Crystal	Symmetry	Method	Remark	Result
Cu2TaAl	C2/m	r²SCAN	-	ρ 10.13 g/cm3; energy relative to competing phases 105 meV atom⁻¹; E_coh 4.98 eV atom⁻¹; total DOS at the Fermi energy 0.49 per eV per atom
Fe₈Nb₃Zr	P3m1, No. 156	r²SCAN	-	ρ 8.05 g/cm3; energy relative to competing phases 16 meV atom⁻¹; E_coh 5.25 eV atom⁻¹; total DOS at the Fermi energy 0.84 per eV per atom
Pd12Ag6Hg14Cd15S10	P-4m2	r2SCAN+rVV10	-	E_f -0.38 eV atom⁻¹
Ga8Si	P2/c	r²SCAN	-	magnetic moment 0.00 Bohr magnetons per atom
K₃NaSeSCO₃	P3, No. 143	a learned potential, harmonic, on a structure that the potential relaxed and DFT didn't	-	wavenumber of the lowest-lying q = 0 optical phonon computed with an ML potential (negative for an unstable mode) 60 1/cm; ML-potential frequency of the top Gamma-point phonon excluding the LO shift 1444 1/cm; minimum phonon frequency over cell-doubling q-points with a machine-learned interatomic potential (negative values denote imaginary frequencies) -65 1/cm; largest imaginary phonon frequency from a machine-learning potential (given as negative, 0 if none) -65 1/cm; highest phonon frequency from a machine-learned interatomic potential 1507 1/cm
MgAl2S4	Fd-3m	derived from r2SCAN and from the RPA on formation and cohesion (on r2SCAN's orbitals)	-	absolute difference between the RPA and DFT formation energies 0.11 eV atom⁻¹
SiTeS	I2₁2₁2₁, No. 24	r2SCAN+rVV10	-	magnetic moment 0.00 Bohr magnetons per atom
Zn₅Ta₃Ba	P-3m1, No. 164	r²SCAN	the magnetic order is undecided	magnetic moment 0.01 Bohr magnetons per atom
Sr3VSb3	C2/m	HSE06	-	theoretical energy gap 0.00 eV
Ni2Pd6Te	Cmmm	r²SCAN	-	ρ 10.39 g/cm3; energy relative to competing phases 59 meV atom⁻¹; E_coh 4.10 eV atom⁻¹; total DOS at the Fermi energy 0.50 per eV per atom
Bi2ZrO5	Fdd2	r2SCAN+rVV10	-	theoretical minimum direct energy gap 2.26 eV
TcAlLaO₅	C2/c, No. 15	HSE06	-	theoretical energy gap 3.02 eV